With LDA, we obtain for Ta2O5 (Cmmm) (-1.2% biaxial strain in the (001) plane) a computed band gap of 1.99 eV. When unstrained Ta2O5 (phase not stated) is measured, the band gap is 4.0 eV (approximate).

With PBEsol, we obtain for InGaAl2P4 (Cm) (biaxially strained by -3% in the (001) plane) a longest Ga bond length in the first coordination shell of 2.378 Å and a perpendicular strain ε⊥ along the (001) normal of 2.611 %.